With DFT (PBEsol), we obtain for AgGa3As2Se2 (No. 115) (-1.2% equibiaxial strain in (110)) (remark: without LO-TO splitting) a highest phonon wavenumber at q = 0 (without LO–TO splitting) of 271 cm-1.
Calculations on Cd2Zn3Te5 (I-4m2) with SOGGA yield a formation enthalpy of -0.3 eV per atom.